Simulation summary

Q: What does r2SCAN meta-GGA give for Au1 Cu1 I4 Rb1 Tl1 (C2) (remark: doubtful: the cell and its end members may not have kept one structure)?
A: The ΔE$_{mix}$ vs. I222 RbTlAu$_{2}$I$_{4}$ and I222 RbTlCu$_{2}$I$_{4}$ is -5.389 meV per atom.